- the Ni vacancy on Ni/Si-terminated δ-Ni2Si(101), ideal cut, lowest-energy termination: RPBE + transition-state theory with r2SCAN vibrations (remark: the same calculation in r2SCAN missed its lab check on pure metals' adatoms) log10 of the surface-defect hopping diffusivity in cm²/s at 300 °C, transverse to [010] -12.6, decimal logarithm of the thickness-weighted surface mass diffusivity δD in cm³/s at 100 °C, across [010], in the stoichiometric crystal -32.0, decimal logarithm of the thickness-weighted surface mass diffusivity δD in cm³/s at 300 °C, across [010], in the stoichiometric crystal -23.7, decimal logarithm of the thickness-weighted surface mass diffusivity δD in cm³/s at 400 °C, across [010], in the stoichiometric crystal -21.3
- surface V_Si on IrSi(011) (MnP prototype, Si termination), unreconstructed, termination with the lowest surface energy: r2SCAN + transition-state theory with r2SCAN vibrations (remark: this method missed its lab check on pure metals' adatoms; the perfect crystal would probably distort at 0 K; a lower path may exist; the crystal distorts easily, so it may depend on the cell) log10 of the defect diffusivity along [100] in cm²/s at 300 °C -23.6
- RhSi (space group Pnma), vacancy on the Rh sublattice: RPBE + transition-state theory with r2SCAN vibrations (remark: the same calculation in r2SCAN missed its lab check on diffusion in compounds; a lower path may exist) log₁₀ of the defect's own diffusivity parallel to c (cm²/s, not multiplied by defect concentration) at 300 °C -26.6
- the Al adatom on Al/Ru-terminated CsCl-type RuAl(211), ideal cut: PBEsol + transition-state theory with an assumed prefactor (remark: the same calculation in r2SCAN missed its lab check on pure metals' adatoms; no saddle was resolved above the path's highest minimum; the saddle point is unconfirmed; this ideal face wouldn't be stable in equilibrium; uses lower magnetic states in which it wasn't relaxed) log10 of the defect diffusivity along [01-1] in cm²/s at 300 °C -17.6